DFT results

(111) cubic Li2AgPb surface (F-43m), Li-terminated, with Ag beneath; r²SCAN; work function 2.91 eV
monoclinic Mg2HfO4 (C2/m), substitutional Al on the Mg site (AlMg); r2SCAN with HSE06 band edges (remark: further charges may be stable); zero phonon line (hole capture at charge 0) 4.93 eV; relaxation energy (hole capture at charge 0) 1.06 eV; mean phonon energy (hole capture at charge 0) 70 meV; lower bound on the Huang Rhys factor (hole capture at charge 0) 15.2; classical barrier to nonradiative capture (hole capture at charge 0) 3.55 eV; emission peak if radiative (hole capture at charge 0) 3.87 eV
calcium ferrite-type MgAl2O4, Mg interstitial (Mg_i), at the defect's most favorable μ limit; r2SCAN with HSE06 band edges (remark: further charges may be stable); formation energy with Fermi level in mid gap 4.41 eV
cubic AlAs, antisite As on the Al sublattice (AsAl); HSE; emission width at 300 K (hole capture at charge 0) 0.26 eV